First-principles data

Co2HfSi2 (space group I4/mmm) | DFT (LDA) | heat of formation -0.86 eV atom⁻¹
Li7P (space group Fm-3m) | MS2 (remark: doubtful: it includes the strain energy of another functional's geometry) | heat of formation -0.13 eV atom⁻¹
ordered Hg0.5Cd0.5S0.5Te0.5 (space group P3m1) | PBEsol+D3(BJ) | heat of formation -0.29 eV atom⁻¹
TiWB2 (space group Amm2) | DFT (r2SCAN) | heat of formation -0.83 eV atom⁻¹